DFT results

r²SCAN predicts that Ru2Si4Ti3V (Amm2, orthorhombic) has an average distance from V to its 15 nearest neighbors of 2.888 Å.